CeCoSi₃ [Fmm2] by HSE06 -> near-Fermi-level density of states (DOS, window half-width ≈ 0.4 eV) 0.432 states/eV per atom
SnGe₈Pb₃ [Pmm2] by PBEsol -> near-Fermi-level density of states (DOS, window half-width ≈ 0.4 eV) 0.177 states/eV per atom
Sc₆CuAuIn₄ [I4/mmm], (001)-plane biaxial strain: -1.5% by PBEsol -> near-Fermi-level density of states (DOS, window half-width ≈ 0.4 eV) 0.853 states/eV per atom, E(ε) − E(0) 2.167 meV per atom, average in-plane normal stress (+ tensile, − compressive) -1.159 GPa
Ti3Zn6SiGe2 [C2/m] by r2SCAN -> near-Fermi-level density of states (DOS, window half-width ≈ 0.4 eV) 0.330 states/eV per atom, maximum zone-centre phonon frequency ω_max of the modelled cell 330.2 cm-1, mixing energy relative to TiZn₂Si and TiZn₂Ge in the P4/mmm structure 1.449 meV per atom
IrPt₃Sn₈ [Pm3̄m] by HSE06 (remark: doubtful) -> near-Fermi-level density of states (DOS, window half-width ≈ 0.4 eV) 0.291 states/eV per atom, mixing energy relative to PtSn₂ and IrSn₂ in the Fm3̄m structure -24.66 meV per atom
ScZrAg₄ [P4/mmm] by PBEsol -> near-Fermi-level density of states (DOS, window half-width ≈ 0.4 eV) 0.481 states/eV per atom, maximum zone-centre phonon frequency ω_max of the modelled cell 234.2 cm-1
HfSnPt3Se10 [P3m1], at 1.5 GPa by r2SCAN+rVV10 -> near-Fermi-level density of states (DOS, window half-width ≈ 0.4 eV) 0.158 states/eV per atom
W2GaC [Cm] by SG4 -> near-Fermi-level density of states (DOS, window half-width ≈ 0.4 eV) 0.576 states/eV per atom